Crystal & Symmetry & Method & Density of states N(E) averaged over approximately E$_F$ ± 0.2 eV [states/eV per atom] & ⟨v$_F$⟩ [10⁵ m/s] \\
\hline
hexagonal WZrC$_2$ & No. 187 & optB88-vdW & 0.640 & 3.058 \\